Zr3CeO8 in Pm-3m, #221 by DFT (PBE) (remark: doubtful: it includes the strain energy of another functional's geometry) => mixing energy relative to CeO2 and ZrO2 in the Fm-3m structure 34.05 meV atom⁻¹
germanium disulphide, In_Ge center in a sheet, In doping level: 12.5% by DFT (PBEsol) => E_vac − EF 5.79 eV
layered hexagonal aluminium nitride, (10-10) surface plane, 17.2 Å thick by MS2 (remark: doubtful: it includes the strain energy of another functional's geometry) => surface energy γ 2.04 J/m²
AlGa2N2P in P3m1, #156, Cd_Al center (3-fold site), 1 out of 6 by DFT (PBEsol) => cell parameter a 3.361 Å, lattice constant c 17.00 Å, avg. dopant–NN distance (3 neighbors) 2.298 Å, per-atom volume change ΔV/V0 1.393 %
MoSTe, sheet by DFT-LDA (remark: doubtful) => electron affinity (EA) 3.51 eV
LiNa2F3 in P-3m1, #164, (10-10) surface plane, 8.2 Å thick by WC => calculated band gap 5.32 eV
GeSi3O8 in C2, #5, neutral V_O center (site 1 of 4), 24-atom cell, μi = μi(pure element) by SevenNet-l3i5 (machine-learned potential) => ΔEf 5.13 eV
Mo2ZrHfSi2 in Pmc21, #26, neutral Hf_Zr center, 24-atom cell, μi = μi(pure element) by r2SCAN meta-GGA => ΔEf 0.07 eV